Calculated properties

- intermetallic IrPt [#141], (001) facet, film 11.6 angstroms in thickness: optPBE-vdW density of states within about 0.2 eV of the Fermi energy 1.393 states/eV per atom
- Ti5N [C2/c]: PBEsol+DMFT calculated electronic band gap 0.00 eV
- zirconium zinc gallium carbide Zr<sub>4</sub>ZnGaC<sub>2</sub> [#187], (11-20) facet, film 6.6 angstroms in thickness: r²SCAN+SOC (remark: doubtful: it includes the strain energy of another functional's geometry) specific surface energy 1.83 J/m^2
- Ga<sub>4</sub>P<sub>3</sub>As [#6], neutral interstitial As (As<sub>i</sub>), 32-atom supercell, elemental reference states: r²SCAN+rVV10 (remark: doubtful: it includes the strain energy of another functional's geometry) defect formation energy 4.12 eV
- AlZnNO [#29], substitutional C impurity at the N site (C<sub>N</sub>), 1/8 substitution: r²SCAN+D3(BJ) (remark: doubtful: it includes the strain energy of another functional's geometry) ΔE<sub>sub</sub> 4.75 eV
- monoclinic RhInNa2Se4 [P2/m]: PBEsol ΔH<sub>mix</sub> relative to NaRhSe<sub>2</sub> (R-3m) and NaInSe<sub>2</sub> (R-3m) 16.95 meV/atom
- CaNbVO6 [Cm]: M06-HF (remark: doubtful: the cells may differ in a second way, such as a distortion that only some of them made, so their differences needn't come from the stated change) calculated electronic band gap 11.20 eV
- francium lutetium sulfide FrLuS<sub>2</sub> [#166], (11-20) facet, film 6.0 angstroms in thickness: mTASK (remark: doubtful) calculated smallest valence-to-conduction band gap at the same k-point 3.500 eV
- zinc-blende BeSe [F-43m], Sn substituting for Be, 1 in 16: r2SCAN ΔE<sub>sub</sub> 3.75 eV
- intermetallic Ta<sub>5</sub>Ni [#65]: PET-OMat-S (machine-learned potential) volume per atom 17.0 Å3/atom
- intermetallic Mg<sub>4</sub>Au<sub>2</sub>Sn [#166], substitutional In impurity at the Sn site (In<sub>Sn</sub>), 1/4 substitution: OFR2 (remark: doubtful: it includes the strain energy of another functional's geometry) ΔE<sub>sub</sub> -0.05 eV
- fcc elemental rhodium: PBEsol+SOC density of states within about 0.4 eV of the Fermi energy 1.393 states/eV per atom
- intermetallic Fe<sub>4</sub>Pd<sub>4</sub>Ni [#139], (001) facet, film 7.2 angstroms in thickness: SOGGA E<sub>vac</sub> − E<sub>F</sub> 4.54 eV
- Sb2SSeTe [C2/m], 2D sheet, 3 layers: LDA cleaving energy 0.23 J/m^2
- intermetallic Mg<sub>2</sub>Au<sub>4</sub>AgAl [#166], (11-20) facet, film 4.5 angstroms in thickness: PBEsol E<sub>vac</sub> − E<sub>F</sub> 4.38 eV
- zirconium niobium carbide ZrNb<sub>3</sub>C<sub>4</sub> [#166], neutral vacant Zr site (Va<sub>Zr</sub>), 32 atoms/cell: PBEsol density of states within about 0.4 eV of the Fermi energy 0.334 states/eV per atom